Calculated properties

| Crystal | Space group | System | Method | Remark | Result |
|---|---|---|---|---|---|
| O on Se's site in free-standing monolayer GeSe (puckered) | - | - | r2SCAN+rVV10 | one charge is never the lowest in HSE06 (negative U); an unsure charge correction; such values missed their lab check | (2-/-) double acceptor level above the valence band 1.59 eV; (2-/-) double acceptor level below the conduction band 0.02 eV; charge-state transition energy E(-1/-2) on the absolute vacuum scale -3.40 eV |
| ordered Ga0.125Al0.875N | No. 8 | chromium atom occupying a gallium lattice site (Cr_Ga), atomically ordered alloy | r2SCAN with HSE06 band edges | less sure for a partly filled d or f shell; a charge may not be stable; an unsure finite-size correction; the host's gap may be too narrow; this method missed its lab check | (2+/3+) triple donor level above the valence band 0.11 eV; (2+/3+) triple donor level below the conduction band 5.12 eV |
| substitutional defect Si_In in an unsupported InSe sheet one monolayer thick | - | - | HSE06 | depends on the cell's size; the carrier is lower when delocalised; such values missed their lab check | (-/0) acceptor level above the valence band 2.60 eV; (-/0) acceptor level below the conduction band -0.33 eV; charge-state transition energy E(0/-1) on the absolute vacuum scale -3.83 eV |
| ZnInGaO4 | No. 160 | rhenium atom occupying a gallium lattice site (Re_Ga) | HSE06 | spin-orbit coupling matters here, and is left out; less sure for a partly filled d or f shell; the host's gap may be too narrow | (0/+) donor level above the valence band 2.81 eV; (0/+) donor level below the conduction band 0.23 eV |